DFT results

| crystal | symmetry | theory | remark | result | expt. |
|---|---|---|---|---|---|
| interface of InAs with In0.25Al0.75As0.5625Sb0.4375 on a (001) InAs0.5P0.5 substrate | - | HSE06 with spin–orbit coupling | - | VBO (InAs relative to In0.25Al0.75As0.5625Sb0.4375) 0.0373 eV; computed band gap of InAs 0.315 eV | - |
| film of LaOBr(001) on rhombohedral GeTe(11-20) | - | r²SCAN+rVV10 | - | work of separation 0.300 J m-2; shortest interfacial contact distance 3.46 Å; interfacial dipole shift 0.0240 eV | - |
| NaCl(100) grown on AgCu2PS4(010) | - | r²SCAN+rVV10 with HSE06 band edges | - | VBO (NaCl relative to AgCu2PS4) -1.72 eV; CBO (NaCl relative to AgCu2PS4) 2.47 eV | - |
| KY3ThCoNi2C9 | Pmn21 | r²SCAN | - | mass density 5.54 g cm⁻³; energy relative to competing phases 69 meV atom⁻¹; atomization energy per atom 6.28 eV atom⁻¹; total density of states (TDOS) at EF 0.22 per eV per atom | - |
| CuBr(110) grown on LaRhO3(100), lattice match 2 | - | r²SCAN+rVV10 with HSE06 band edges | - | VBO (CuBr relative to LaRhO3) -1.15 eV; CBO (CuBr relative to LaRhO3) -1.11 eV | - |
| BeGa2SiAs4 | I-4 | r²SCAN | - | shear modulus 55 GPa; Young's modulus 134 GPa | - |
| film of Pt(100) on PtO2(110) | - | r²SCAN+rVV10 | - | shortest interfacial contact distance 1.98 Å; interfacial dipole shift -1.35 eV | - |
| Hf2B3 | Cmcm | r²SCAN | - | shear modulus 214 GPa; Young's modulus 490 GPa | - |
| interface of In0.125Al0.3125Ga0.5625As with ZnSeTe (Te fraction 0.125) on a (110) In0.125Ga0.875As substrate | - | HSE06 with spin–orbit coupling | - | VBO (In0.125Al0.3125Ga0.5625As relative to ZnSe0.875Te0.125) 0.615 eV; computed band gap of In0.125Al0.3125Ga0.5625As 1.53 eV; computed band gap of ZnSe0.875Te0.125 2.06 eV | - |
| silica | I-42d | r²SCAN | - | B0 26 GPa | SiO2 (amorphous, silica glass): bulk modulus = 37 GPa |
| TiIr3(100) contact on CaS(100) | - | r²SCAN+rVV10 with HSE06 band edges | this method failed a lab check: a barrier's change between two metals on one substrate | n-SBH 0.544 eV; p-SBH 2.85 eV | - |
| film of Ru(10-11) on SrO(100) | - | r²SCAN+rVV10 | - | shortest interfacial contact distance 2.07 Å; interfacial dipole shift 2.76 eV | - |
| film of K2Te(110) on MgAl2O4(110) | - | r²SCAN+rVV10 | - | work of separation 0.773 J m-2; shortest interfacial contact distance 2.50 Å; interfacial dipole shift -1.52 eV | - |
| film of BaB2Se6(001) on SrAu2O4(110) | - | r²SCAN+rVV10 | - | work of separation 0.963 J m-2; shortest interfacial contact distance 1.88 Å; interfacial dipole shift -0.971 eV | - |
| BeF2(10-10) grown on MnF2(100) | - | r²SCAN+rVV10 with HSE06 band edges | - | VBO (BeF2 relative to MnF2) -4.14 eV; CBO (BeF2 relative to MnF2) 2.11 eV | - |
| K4InBr4Cl | I4/m | r²SCAN+rVV10 | - | mass density 3.04 g cm⁻³; energy relative to competing phases 24 meV atom⁻¹; atomization energy per atom 3.13 eV atom⁻¹ | - |